Calculated properties

Task: estimate the PW91 result for AsGa₃P₂ (space group #156).
Answer: computed smallest direct gap 1.264 eV